Simulation summary

optB86b-vdW run on rhombohedral Mg2HfGeO6 (space group R3), pressurized to 4 GPa finished: calculated band gap = 4.56 eV
DFT (PBE) run on tetragonal Sr2TaSnO6 (space group P4/mmm) finished: density of states within about 0.2 eV of the Fermi level = 0.122 states/eV per atom
PBEsol+SOC run on cubic rubidium chloride (RbCl) (space group Pm-3m), +1% equibiaxial strain in (110), other strain components zero (remark: doubtful) finished: hole mass (harmonic mean over directions) = 1.433 m_e
PW91 run on tetragonal elemental bismuth (Bi) (space group P4/nmm) finished: mean Fermi velocity = 11.18 10⁵ m/s